Within r2SCAN meta-GGA, CdMn2SSe2 (Imm2, no. 44) (remark: not the ground state) is found to have a hole mass (harmonic mean over directions) of 0.304 m_e and a largest spin moment on one atom of 4.448 μB. Within rVV10, C6H4Br2O2S (Pc, no. 7) (-2% (001) biaxial strain) (remark: doubtful) is found to have a hole mass (harmonic mean over directions) of 3.865 m_e. Within HSE06+D3, C18H8N4O2 (C2/m, no. 12) (under 6 GPa) (remark: doubtful) is found to have a hole mass (harmonic mean over directions) of 1.060 m_e. Ba2Y2O5 (P21/c, no. 14) was studied in r2SCAN meta-GGA (remark: doubtful), where its hole mass (harmonic mean over directions) equals 6.002 m_e. Within HSE06 hybrid DFT, a sheet of Ge2Bi2Se5 (remark: doubtful) is found to have a hole mass (harmonic mean over directions) of 1.031 m_e. W3MoS8 (Imm2) (at 4 GPa) was studied in r2SCAN+rVV10, where its hole mass (harmonic mean over directions) equals 0.581 m_e. SrSnZr2O6 (R3, no. 146) was studied in r2SCAN meta-GGA, where its hole mass (harmonic mean over directions) equals 1.272 m_e. WMoSSe3 (P21/m) (at 0.5 GPa) was studied in rev-vdW-DF2, where its hole mass (harmonic mean over directions) equals 0.915 m_e. C7H4BrNS (P21, no. 4) was studied in HSE06+D3 (remark: doubtful), where its hole mass (harmonic mean over directions) equals 4.736 m_e. Within rev-vdW-DF2, PbMgF4 (Cmcm) (remark: doubtful) is found to have a hole mass (harmonic mean over directions) of 1.741 m_e. Within r2SCAN meta-GGA, Sr2NbIrO6 (Fm-3m, no. 225) (remark: doubtful) is found to have a hole mass (harmonic mean over directions) of 1.573 m_e. C8H8OSe2 (P-1) (at 1 GPa) was studied in rVV10, where its hole mass (harmonic mean over directions) equals 2.205 m_e. Mg3Pb3Se5Te (P3m1, no. 156) (using the Mg3Cd3Se5Te cell parameters) was studied in HLE16, where its hole mass (harmonic mean over directions) equals 1.409 m_e. Within DFT (PBEsol), BaZrGeO5 (C2/c, no. 15) (remark: doubtful) is found to have a hole mass (harmonic mean over directions) of 1.508 m_e. Within AM05, BaAgAlF6 (P312, no. 149) (remark: doubtful) is found to have a hole mass (harmonic mean over directions) of 7.659 m_e. Within r2SCAN+D3(BJ), PbH3Br (Cmc21, no. 36) (under 7.5 GPa) (remark: doubtful) is found to have a hole mass (harmonic mean over directions) of 0.657 m_e.